We ran PBEsol on a NbSe<sub>4</sub>(1 0 0) slab in P4/mcc (film thickness 17.6 Å) and found that its nearest-neighbor distance averaged over all atoms is 2.564 angstrom, its slab thickness between the outermost nuclei is 15.56 angstrom and its shortest interatomic distance is 2.493 angstrom.